{"formula": "single gas-phase pair of neutral Ne and I atoms", "case": "lowest-energy state found, with respect to the isolated atoms", "xc": "scalar-relativistic PBE0", "remark": "not checked against measurements", "pair potential V(r) at r = 1.1 Å [eV]": 57.62, "pair potential V(r) at r = 1.2 Å [eV]": 37.36, "pair potential V(r) at r = 1.3 Å [eV]": 24.88, "pair potential V(r) at r = 1.4 Å [eV]": 17.01, "pair potential V(r) at r = 1.5 Å [eV]": 11.88, "pair potential V(r) at r = 1.6 Å [eV]": 8.406}
{"formula": "Cu_Ir in Ir(100) (site depth 3.8 Å)", "xc": "BEEF-vdW on rescaled rev-vdW-DF2 geometries", "remark": "the same calculation in rev-vdW-DF2 missed its lab check on pure metals; the real surface reconstructs, unlike this one", "substitution energy of Cu for Ir relative to bulk Cu and bulk Ir [eV]": 0.49}
{"formula": "silanol-terminated SiO₂(101) in the α-cristobalite structure, αOH = 4.9 OH/nm² (single silanols only)", "case": "reaction O-Mo(NtBu)2(NMe2)* → O-MoH(NtBu)2* + MeN=CH2 (β-hydride elimination; following O-H* + Mo(NtBu)2(NMe2)2 → O-Mo(NtBu)2(NMe2)* + HNMe2; the grafted Mo is bonded to one O of the surface), surface supercell of 1.63 nm²", "xc": "r²SCAN+rVV10", "remark": "not checked against measurements", "energy barrier [eV]": 2.22, "energy barrier of the reverse surface reaction, from adsorbed products [eV]": 0.52, "overall activation energy, largest rise from any state to a later one, with desorption included [eV]": 2.35}
{"formula": "surface reaction H₂* + Cl* → HCl* + H* on the Rh(111) surface", "xc": "rev-vdW-DF2", "remark": "not checked against measurements", "ΔE_rxn (species adsorbed separately) [eV]": 0.95}
{"formula": "the aqueous equilibrium [Zn(H2O)6]²⁺ + C2O4²⁻ ⇌ [Zn(C2O4)(H2O)4] + 2 H2O", "case": "ligand, in any protonation state: oxalate", "xc": "DLPNO-CCSD(T)/CBS//B3LYP-D4 plus ωB97M-V/SMD solvation with no outer waters", "remark": "the same calculation in ωB97M-V/SMD missed its lab check; the method's mean absolute error on like measurements is 9.5 log units", "log10 of the complex formation constant at 25 °C": 15.1}
{"formula": "La on Zr's site in a stack of orthorhombic Hf0.5Zr0.5O2 between TiN(111) electrodes", "case": "2.5 Å from the electrode's outer plane at interface 1, at a site bonded to 6 O, 6.3×10¹³ per cm²", "xc": "r2SCAN", "remark": "one site in one model; far spins add noise; not checked against measurements", "defect formation energy at the Fermi energy of the electrode relative to double-hcp lanthanum and hcp zirconium [eV]": -0.83}
{"formula": "the reaction Cl2* → 2 Cl* on Si-terminated NbSi2(10-12)", "xc": "RPBE//rev-vdW-DF2", "remark": "no saddle, as the path falls straight to the products; a reactant or product has no intact minimum", "maximum energy along the proposed reaction path, relative to the gas-phase reactant [eV]": -0.35}
{"formula": "clean Si(001)-(2×1) with rebonded SB steps", "case": "reaction PH3(g) → PH2* + H* (dissociative adsorption) at the two atoms of the upper terrace's last dimer (bare Si and bare Si), surface supercell of 4.73 nm²", "xc": "RPBE//r²SCAN+rVV10", "remark": "r2SCAN+rVV10 missed its lab check on barriers; a bare dimer is flat rather than buckled in some state; the steps were kept buckled, though a level form with spins is lower in some methods", "Ea (relative to the adsorbed state) [eV]": 0.71, "energy of the transition state above the separated reactants [eV]": -0.03}
{"formula": "the gas-phase silylation Al(CH3)2Cl + SiHCl3 → Al(SiCl3)(CH3)2 + HCl", "xc": "PW6B95-D3(BJ)//ωB97X-D3(BJ)", "remark": "not checked against measurements; the saddle lies below the separated products", "activation enthalpy ΔH‡ at 298 K for the singlet pathway from isolated reactants [kJ/mol]": 146.2}
{"formula": "V_N defect in the interface region of Al₂O₃ on GaN(0001)", "case": "0.9 Å into the GaN from interface 2, the N face, (000-1), of GaN against Al2O3, at a site bonded to 1 Al + 3 Ga, Fermi level at the VBM of GaN, against N2 molecules", "xc": "r2SCAN", "remark": "one site in one model; not converged with the cell's size; not checked against measurements", "formation energy (q = +3) [eV]": 0.50}
{"formula": "In-Ga-Zn oxide (amorphous, 3:1:2 metal atomic ratio)", "case": "O atom (bonded to 2 In and 1 Ga; 2.91 Å from the defect) at interstitial H (charge -1; as H on metal; nearest metals Zn at 1.8 Å, In at 1.9 Å, In at 2.8 Å, Zn at 3.1 Å and Ga at 3.3 Å)", "xc": "r2SCAN", "remark": "such values missed their lab check; a learned potential made the glass; usually not the lowest form at this charge", "C_Q(¹⁷O) [MHz]": 5.36, "asymmetry parameter η of the electric field gradient tensor": 0.46}
{"formula": "an O vacancy near the interface of amorphous Al2O3 on amorphous SiO2", "case": "5.9 Å into the amorphous SiO2 from interface 1, at a site bonded to 2 Si", "xc": "HSE06", "remark": "one site in one model; shallow levels aren't counted", "equilibrium charge state for EF = E_VBM of a-Al₂O₃ [e]": 2, "stable defect charge for the Fermi level at the bottom of the conduction band of amorphous Al₂O₃ [e]": 0.00}
{"formula": "gaseous [AlMe2(NEtMe)]2", "xc": "PBE0-D3(BJ)", "dipole moment [D]": 0.74, "E_HOMO [eV]": -6.99, "computed HOMO/LUMO gap, ΔEH-L [eV]": 6.65, "E_ZPE [kJ/mol]": 966.9, "standard-state entropy at 298 K [J/(mol K)]": 635, "calculated harmonic wavenumber of the strongest IR absorption band [cm-1]": 711}
{"formula": "intermetallic LiIrIn₂", "sg": "Fm-3m", "case": "r2SCAN lattice parameters and atomic positions", "xc": "LAK", "average Fermi velocity [×10⁵ m/s]": 10.0}
{"formula": "N_S in free-standing monolayer 2H-WS₂", "xc": "HSE06", "remark": "such sites, shapes and spins missed their lab check", "net spin magnetic moment (q = -1) [μB]": 0.0, "shortest N–W bond length, charge state -1 [Å]": 2.01, "N Bader charge, charge state -1 [e]": -1.31}
{"formula": "PhSH adsorbed on β-Si3N4(0001) with 6.0 NH2 and 6.0 NH per nm²", "case": "coverage 0.67 per nm², intact", "xc": "RPBE-D3//r²SCAN+rVV10", "remark": "not checked against measurements", "adsorption energy, negative when adsorption is favourable [eV]": -0.60}
{"formula": "α-Al2O3", "sg": "R-3c", "case": "Cr on Al's site, charge 0, spin 3/2, about C3 symmetry, nucleus: Al with 6 O at 1.84 to 1.98 Å, 3.26 Å from the atom with the most spin, mean of 3 alike", "xc": "PBEsol on HSE06 geometries", "remark": "the isotropic part lacks core polarization", "isotropic component of the aluminum-27 hyperfine interaction [MHz]": 4.03, "axial part b of the aluminum-27 hyperfine interaction (A∥ = A_iso + 2b) [MHz]": 0.71}
{"formula": "wurtzite GaN", "sg": "P6₃mc", "case": "Ta on the Ga site (TaGa)", "xc": "DD-RSH-CAM", "remark": "spin-orbit coupling matters here, and is left out; less sure for a partly filled d or f shell", "transition level ε(+2/+1) measured from the VBM [eV]": 3.39, "transition level ε(+2/+1) measured down from the CBM [eV]": 0.25}
{"formula": "Ge-Si bond oxidation in an aqueous medium with H₂O₂ as the oxidizing agent (SiGe represented by a Ge(SiH₃)(OH)₂-SiH₃ cluster)", "case": "2 more waters included explicitly, 1 mol dm⁻³ etchant, oxidation proceeds stepwise", "xc": "ωB97M-V/SMD//B3LYP-D4", "remark": "this method missed its lab check; the change with temperature is unreliable; ωB97M-V's barriers for Ge and SiGe are far above those from measured etch rates", "Gibbs free energy of activation ΔG‡ at 80 °C for the greatest climb from the reactants or any previously reached minimum [kJ/mol]": 96.2, "log10 k (Eyring, per bond, k in s⁻¹, 80 °C, 1 M etchant)": -1.4}
{"formula": "amorphous CaMgSi2O6", "case": "reaction Mg-O + H2O → Mg-OH + H-O of one molecule with one Mg-O bond, at one 1.91 Å bond picked as typical, with the attacked Mg bonded to 4 O, and the leaving O to 1 Si, 1 Mg and 1 Ca at angles of 98° and 142° to the bond", "xc": "rev-vdW-DF2 on r²SCAN+rVV10 geometries", "remark": "not checked against measurements; a learned potential made the glass; other bonds change too; the search is unsure in glasses with a metal", "energy of the pre-reaction complex relative to the gas-phase molecule and the bare glass [eV]": 0.28}
{"formula": "amorphous In-Ga-Zn oxide (In:Ga:Zn = 5:1:3)", "case": "O atom (neighbours Ga at 1.85 Å (which has 4 O), Zn at 1.97 Å (4 O), In at 2.11 Å (5 O), Zn at 2.46 Å (3 O); 3.19 Å from the defect) at an O vacancy (charge 0; the missing O was bonded to 2 In and 2 Zn; nearest metals Zn at 1.7 Å, Zn at 1.8 Å, In at 2.4 Å, In at 2.7 Å and Zn at 2.7 Å), 1 eV broadening, energy scale calibrated to ZnO's measured peak", "xc": "r²SCAN with half a core hole", "remark": "such values missed their lab check; a learned potential made the glass", "photon energy at which the O K-edge absorption cross section first reaches 0.25 Mb [eV]": 531.61, "E_centroid (O K-edge XAS, 528–548 eV) [eV]": 538.61, "energy of the sole O K-edge XANES peak [eV]": 535.1}
{"formula": "subsurface interstitial B under the Ru(0001) surface", "case": "1.7 B atoms/nm², most stable site up to 2.15 Å deep", "xc": "RPBE on rescaled rev-vdW-DF2 geometries", "remark": "the same calculation in rev-vdW-DF2 missed its lab check on pure metals", "E_abs = E(host + B) − E(host) − [E(BH₃, gas) − 3/2 E(H₂, gas)] [eV]": -0.24, "energy difference ΔE with respect to B at the surface adsorption site [eV]": 0.61}
{"formula": "In-substituted Al₀.₆₇Sc₀.₃₃N in the layered hexagonal phase, kept flat, with In at 12.5% cation-site occupancy", "case": "unstressed, disorder represented by a single Al₂₆Sc₁₆In₆N₄₈ quasirandom cell", "xc": "r2SCAN", "remark": "not checked against measurements", "a-axis lattice parameter [Å]": 3.488, "unit-cell edge c [Å]": 4.389}
{"formula": "gas-phase reaction Hf(MeCp)(OtBu)3 → Hf(MeCp)(OtBu)2 + OtBu", "xc": "PBE0-D3(BJ)", "remark": "not checked against measurements", "bond dissociation enthalpy at 298 K [kJ/mol]": 459.5, "ΔS_rxn at 298 K and 1 bar [J/(mol K)]": 202}